Computed values

Cd3Zn3SSe5 (space group P1, #1), neutral Se vacancy (site 2 of 5), 24-atom simulation cell, with respect to the elemental phases by r²SCAN -> E_form 3.16 eV
intermetallic TiMn2Pt (space group P4/mmm, #123), neutral Pt vacancy, 32 atoms/cell by PBEsol -> near-Fermi-level density of states (DOS, window half-width ≈ 0.4 eV) 1.220 states/eV per atom, total spin moment ms of the cell 0.000 μB, maximum local spin moment 2.746 μB
titanium nickel silicide Ti2Ni3Si4 (space group P-3m1, #164) by PET-OMat-S (machine-learned potential) -> elastic modulus C44 40.23 GPa, Poisson's ratio from the Hill-averaged bulk and shear moduli 0.348, longitudinal wave speed cL in a polycrystal 6.428 km/s, transverse acoustic velocity vT in polycrystalline form 3.105 km/s, ΘD (elastic) 428.1 K
4H-SnS2 (space group P63mc), Sc substituting for Sn, 1 in 8 by r2SCAN+D3(BJ) -> unit-cell edge length a 3.682 Å, c lattice constant 11.47 Å, mean distance between the dopant and its 6 nearest neighbours 2.574 Å, lattice volume change on a per-atom basis -2.511 %